Simulation summary

Calculations on HfCoZn (Cmcm) with r²SCAN yield a field gradient Vzz (Hf) of 11.9 ×10²¹ V/m², a field gradient's asymmetry (Hf) of 0.55, a quadrupole coupling size (Hf) of 967 MHz, a highest NQR line (Hf) of 201 MHz, a field gradient Vzz (Co) of -1.32 ×10²¹ V/m² and a field gradient's asymmetry (Co) of 0.81.
Calculations on Sr4BiSbO (I4mm) with r²SCAN+rVV10 yield a field gradient Vzz (Bi) of -5.95 ×10²¹ V/m², a field gradient's asymmetry (Bi) of 0.00, a quadrupole coupling size (Bi) of 60.7 MHz, a highest NQR line (Bi) of 10.1 MHz, a field gradient Vzz (Sb) of -2.92 ×10²¹ V/m² and a field gradient's asymmetry (Sb) of 0.00.
With r²SCAN+rVV10, we obtain for Ag3BiSe3 (R-3) a field gradient Vzz (Ag) of -5.60 ×10²¹ V/m², a field gradient's asymmetry (Ag) of 0.90, a field gradient Vzz (Bi) of 3.94 ×10²¹ V/m², a field gradient's asymmetry (Bi) of 0.00, a quadrupole coupling size (Bi) of 40.2 MHz and a highest NQR line (Bi) of 6.71 MHz.
Calculations on Ac2OTe2 (Ibam) with r²SCAN+rVV10 yield a field gradient Vzz (Ac) of 35.4 ×10²¹ V/m², a field gradient's asymmetry (Ac) of 0.48, a field gradient Vzz (O) of 0.80 ×10²¹ V/m², a field gradient's asymmetry (O) of 0.43, a quadrupole coupling size (O) of 0.496 MHz and a highest NQR line (O) of 0.144 MHz.
With r²SCAN+rVV10, we obtain for GeVTe3 (P-1) a field gradient Vzz (Ge) of -6.34 ×10²¹ V/m², a field gradient's asymmetry (Ge) of 0.34, a quadrupole coupling size (Ge) of 30.1 MHz, a highest NQR line (Ge) of 4.96 MHz, a field gradient Vzz (V) of -4.62 ×10²¹ V/m² and a field gradient's asymmetry (V) of 0.86.
Calculations on Y8GaSn2 (C2/m) with r²SCAN yield a field gradient Vzz (Ga) of 3.22 ×10²¹ V/m², a field gradient's asymmetry (Ga) of 0.35, a quadrupole coupling size (Ga) of 13.3 MHz, a highest NQR line (Ga) of 6.80 MHz, a field gradient Vzz (Sn) of 7.80 ×10²¹ V/m² and a field gradient's asymmetry (Sn) of 0.40.
With r²SCAN, we obtain for MgRhZn2 (I4/mmm) a field gradient Vzz (Mg) of 1.83 ×10²¹ V/m², a field gradient's asymmetry (Mg) of 0.00, a quadrupole coupling size (Mg) of 8.83 MHz, a highest NQR line (Mg) of 2.65 MHz, a field gradient Vzz (Rh) of -6.94 ×10²¹ V/m² and a field gradient's asymmetry (Rh) of 0.00.
With r²SCAN, we obtain for TiMoGe4 (C2/m) a field gradient Vzz (Ti) of -1.47 ×10²¹ V/m², a field gradient's asymmetry (Ti) of 0.46, a quadrupole coupling size (Ti) of 8.77 MHz, a highest NQR line (Ti) of 1.84 MHz, a field gradient Vzz (Mo) of -1.94 ×10²¹ V/m² and a field gradient's asymmetry (Mo) of 0.34.
Calculations on Rh2MnIn (P4/mmm) with r²SCAN yield a field gradient Vzz (In) of -2.67 ×10²¹ V/m², a field gradient's asymmetry (In) of 0.00, a quadrupole coupling size (In) of 49.9 MHz and a highest NQR line (In) of 8.32 MHz.
With r²SCAN+rVV10, we obtain for C7H10FO7PS (P-1) a field gradient Vzz (P) of -3.95 ×10²¹ V/m², a field gradient's asymmetry (P) of 0.85, a field gradient Vzz (S) of 2.50 ×10²¹ V/m², a field gradient's asymmetry (S) of 0.79, a quadrupole coupling size (S) of 4.19 MHz and a highest NQR line (S) of 2.30 MHz.
With r²SCAN+rVV10, we obtain for Na3ThBr7 (Cm) a field gradient Vzz (Th) of 4.70 ×10²¹ V/m², a field gradient's asymmetry (Th) of 0.13, a quadrupole coupling size (Th) of 353 MHz and a highest NQR line (Th) of 106 MHz.
Calculations on C10H9ClN4S (P-1) with r²SCAN+rVV10 yield a field gradient Vzz (S) of 22.6 ×10²¹ V/m², a field gradient's asymmetry (S) of 0.41, a quadrupole coupling size (S) of 37.9 MHz, a highest NQR line (S) of 19.5 MHz, a field gradient Vzz (Cl) of 34.8 ×10²¹ V/m² and a field gradient's asymmetry (Cl) of 0.16.
With r²SCAN, we obtain for SrNb2As2 (I4/mmm) a field gradient Vzz (Sr) of -4.05 ×10²¹ V/m², a field gradient's asymmetry (Sr) of 0.00, a quadrupole coupling size (Sr) of 29.9 MHz, a highest NQR line (Sr) of 4.98 MHz, a field gradient Vzz (Nb) of 7.12 ×10²¹ V/m² and a field gradient's asymmetry (Nb) of 0.00.
With r²SCAN, we obtain for ZrNb2Mo (Immm) a field gradient Vzz (Zr) of -4.74 ×10²¹ V/m², a field gradient's asymmetry (Zr) of 0.27, a quadrupole coupling size (Zr) of 20.2 MHz, a highest NQR line (Zr) of 5.97 MHz, a field gradient Vzz (Nb) of -1.29 ×10²¹ V/m² and a field gradient's asymmetry (Nb) of 0.96.
With r²SCAN, we obtain for Sr3NbN3 (P6_3/m) a field gradient Vzz (Sr) of 9.62 ×10²¹ V/m², a field gradient's asymmetry (Sr) of 0.21, a quadrupole coupling size (Sr) of 71.0 MHz, a highest NQR line (Sr) of 11.8 MHz, a field gradient Vzz (Nb) of 29.0 ×10²¹ V/m² and a field gradient's asymmetry (Nb) of 0.00.
Calculations on AgVO3 (silver metavanadate) (R-3) with r²SCAN yield a field gradient Vzz (O) of 2.50 ×10²¹ V/m², a field gradient's asymmetry (O) of 0.73, a quadrupole coupling size (O) of 1.55 MHz and a highest NQR line (O) of 0.428 MHz.